bare W(110) surface, N atom (in C2H6N; bonded to 2 C, and to 2 W of the surface; one of 2 alike) of the adsorbed product of the step Ti(NMe2)3* → Ti(NMe2)2* + NMe2* (earlier: Ti(NMe2)4 dissociates at its bond to NMe2), adsorbed at a surface density of 0.88 × 10¹⁴ per cm²; r²SCAN+rVV10 (remark: the product may have lower forms); bond length N-C: 1.47 Å; shortest bond length N-W (to the surface): 2.18 Å; longest bond length N-W (to the surface): 2.23 Å; height above the adsorbate-free surface's top heavy atom: 1.8 Å
hydroxylated wurtzite ZnO(0001) with a bridging OH density of 5.6 × 10¹⁴ cm⁻², N atom (in C7H19N2Sn; bonded to 2 C and Sn, and to Zn of the surface; one of 2 alike) of the adsorbed product of the step O-H* + Sn(iPr)(NMe2)3 → O-Sn(iPr)(NMe2)2* + HNMe2, adsorbed at a surface density of 0.92 × 10¹⁴ per cm²; r²SCAN+rVV10 (remark: the slab has an unscreened polarization field; the product may have lower forms); bond length N-C: 1.46 Å; bond length N-Sn: 2.17 Å; bond length N-Zn (to the surface): 2.19 Å; height above the adsorbate-free surface's top heavy atom: 1.0 Å